{"formula": "KAgF4", "sg": "I4/mcm", "case": "Hg substituting for Ag, 1 in 4", "xc": "DFT-PBEsol", "net μ_spin per cell [μ_B]": 1, "largest local magnetic moment (spin contribution) [μ_B]": 0.340}